* YCd3 (Fm-3m, no. 225), r2SCAN structure: r2SCAN with spin–orbit coupling + Boltzmann transport with a constant mean free path (remark: the same calculation in r2SCAN missed its lab check) initial slope dρ_H/dB of the ordinary Hall resistivity at 295 K (negative if electron-like) -4.29 ×10⁻¹⁰ m³/C
* NiGa5 (I4/mcm, no. 140), r2SCAN structure: r2SCAN with spin–orbit coupling + Boltzmann transport with a constant relaxation time (remark: the same calculation in r2SCAN missed its lab check on Hall coefficients for a constant mean free path; the mean Hall coefficient's sign depends on the scattering that is assumed; so anisotropic that a polycrystal's value can lie far from the mean) initial slope dρ_H/dB of the ordinary Hall resistivity for B ∥ a at 295 K (negative if electron-like) 3.82 ×10⁻¹⁰ m³/C, initial slope dρ_H/dB of the ordinary Hall resistivity at 295 K for B ∥ c (negative if electron-like) 3.82 ×10⁻¹⁰ m³/C, ordinary RH at 295 K (low-field limit, directional average, negative if electron-like) 3.82 ×10⁻¹⁰ m³/C
* YNi4Si (Cmmm, no. 65), r2SCAN structure, axes c < a < b: r2SCAN with spin–orbit coupling + Boltzmann transport with a constant relaxation time (remark: the same calculation in r2SCAN missed its lab check on Hall coefficients for a constant mean free path) initial slope dρ_H/dB of the ordinary Hall resistivity for B ∥ a at 295 K (negative if electron-like) 0.314 ×10⁻¹⁰ m³/C, ordinary low-field Hall coefficient RH for B ∥ b at 295 K (negative for electrons) 0.205 ×10⁻¹⁰ m³/C, initial slope dρ_H/dB of the ordinary Hall resistivity at 295 K for B ∥ c (negative if electron-like) -0.636 ×10⁻¹⁰ m³/C, ordinary RH at 295 K (low-field limit, directional average, negative if electron-like) -0.039 ×10⁻¹⁰ m³/C
* AgBi6S9 (C2/m, no. 12), r2SCAN structure, axes b < a < c: r2SCAN + Boltzmann transport with a constant mean free path (remark: this method missed its lab check; without dispersion, so weakly bound layers or chains may lie too far apart; a component's sign depends on the scattering that is assumed; so anisotropic that a polycrystal's value can lie far from the mean; numerically unsure, as it hardly conducts in one direction) ordinary RH at 295 K (low-field limit, directional average, negative if electron-like) -74.4 ×10⁻¹⁰ m³/C
* Ca7Tl3N2 (Cmmm), r2SCAN structure, axes c < a < b: LAK + Boltzmann transport with a constant mean free path (remark: the same calculation in r2SCAN missed its lab check; a component's sign depends on the scattering that is assumed; may not be converged; so anisotropic that a polycrystal's value can lie far from the mean) initial slope dρ_H/dB of the ordinary Hall resistivity for B ∥ a at 295 K (negative if electron-like) -0.425 ×10⁻¹⁰ m³/C, ordinary low-field Hall coefficient RH for B ∥ b at 295 K (negative for electrons) 0.390 ×10⁻¹⁰ m³/C, initial slope dρ_H/dB of the ordinary Hall resistivity at 295 K for B ∥ c (negative if electron-like) 13.6 ×10⁻¹⁰ m³/C, ordinary RH at 295 K (low-field limit, directional average, negative if electron-like) 4.52 ×10⁻¹⁰ m³/C
* Li2ZnGe (P6_3/mmc, no. 194), r2SCAN structure: r2SCAN + Boltzmann transport with a constant mean free path (remark: this method missed its lab check; the bands' parts of the mean Hall coefficient nearly cancel, so unequal scattering could change even its sign; so anisotropic that a polycrystal's value can lie far from the mean) initial slope dρ_H/dB of the ordinary Hall resistivity for B ∥ a at 295 K (negative if electron-like) -25.0 ×10⁻¹⁰ m³/C, initial slope dρ_H/dB of the ordinary Hall resistivity at 295 K for B ∥ c (negative if electron-like) 29.3 ×10⁻¹⁰ m³/C, ordinary RH at 295 K (low-field limit, directional average, negative if electron-like) -6.93 ×10⁻¹⁰ m³/C
* Ni2ZnGe (Fm-3m, no. 225), r2SCAN structure: PBEsol + Boltzmann transport with a constant mean free path (remark: the same calculation in r2SCAN missed its lab check) initial slope dρ_H/dB of the ordinary Hall resistivity at 295 K (negative if electron-like) 0.483 ×10⁻¹⁰ m³/C
* Zr5Sn3P (P63/mcm), r2SCAN structure: PBEsol + Boltzmann transport with a constant relaxation time (remark: the same calculation in r2SCAN missed its lab check on Hall coefficients for a constant mean free path; a component's sign depends on the scattering that is assumed) initial slope dρ_H/dB of the ordinary Hall resistivity for B ∥ a at 295 K (negative if electron-like) 6.42 ×10⁻¹⁰ m³/C, initial slope dρ_H/dB of the ordinary Hall resistivity at 295 K for B ∥ c (negative if electron-like) -2.65 ×10⁻¹⁰ m³/C, ordinary RH at 295 K (low-field limit, directional average, negative if electron-like) 3.39 ×10⁻¹⁰ m³/C